DFT results

With DFT (PBEsol), we obtain for a neutral H interstitial in SnGe3 (space group R3m) (28-atom cell) a mean density of states in a window of roughly ±0.4 eV centred on E$_F$ of 0.154 states/eV per atom.
With DFT-LDA, we obtain for TaSeS (space group P3m1) a mean density of states in a window of roughly ±0.4 eV centred on E$_F$ of 0.474 states/eV per atom.
With revTPSS, we obtain for a $\mathrm{Ta_{Ti}}$ center in antiperovskite Ti$_3$InC (16.7% Ta substitution) a mean density of states in a window of roughly ±0.4 eV centred on E$_F$ of 0.739 states/eV per atom.
Calculations on a $\mathrm{Au_{Cu}}$ center (site 2 of 2) in orthorhombic Cu$_3$CdAl$_8$ (space group Cmmm, No. 65) (1 in every 6 substituted) with DFT (PBE) yield a mean density of states in a window of roughly ±0.4 eV centred on E$_F$ of 0.266 states/eV per atom.